| crystal | case | method | remark | mean energy of the Zr d level in the conduction band relative to the VBM [eV] | lower edge of the Zr d level in the conduction band relative to the VBM [eV] | highest energy of the Zr d manifold in the CB relative to the VB edge [eV] | degree of filling of the Zr d-derived band lying in the conduction band [%] | degree of localisation on Zr of the Zr d level in the conduction band [%] |
|---|---|---|---|---|---|---|---|---|
| Zn₂SnO₄ (P₄₁₂₂) with Zr at 1.5×10²¹ cm⁻³ on 12.5% of Sn sites | periodic array of neutral dopants, at the undoped r2SCAN lattice, no spin-orbit coupling | HSE06 on r2SCAN geometries | not checked against measurements | 6.56 | 6.28 | 7.01 | 0.0 | 60 |